DFT results

r2SCAN+rVV10 predicts that the RbLaO2(10-14) (R-3m)/HfO2(100) (P42/nmc) interface, lattice match 2 has a work of separation (WoS) of 1.70 J m⁻², a shortest distance across the interface of 2.12 Å and an interfacial dipole shift of -3.10 eV.